First-principles data

Task: estimate the HSE result for the Ba₂Nb₆O₁₅(TeO₃)₂(2 0 -1) surface in C2/m, monoclinic (top layer half a plane of O, then 3 O, from the bulk band edges).
Answer: electron affinity χ 4.3 eV